Calculations on Sn8SSe5Te2 (Pm) with rev-vdW-DF2 (remark: doubtful) yield an effective mass of electrons of 0.21 m0.